DFT results

Calculations on IrO2 on a Si (110) substrate with r2SCAN with HSE06 band edges (remark: this method failed its lab check) yield an electron injection barrier of 0.36 eV and a hole injection barrier of 0.76 eV.
Calculations on InP (110) deposited on LaOF (100) with r2SCAN+rVV10 with HSE06 band edges yield a band offset VBM(InP) − VBM(LaOF) of 2.83 eV and a band offset CBM(InP) − CBM(LaOF) of -2.18 eV.
Calculations on CuZn(110) on Ca-ended CaSnO3(010) (orthorhombic perovskite structure) with r2SCAN+rVV10 yield a metal–substrate distance of 2.52 angstrom.
With r2SCAN+rVV10, we obtain for Ti (0001) on top of CdF2 (110) (fluorite structure) a metal–substrate distance of 1.15 angstrom.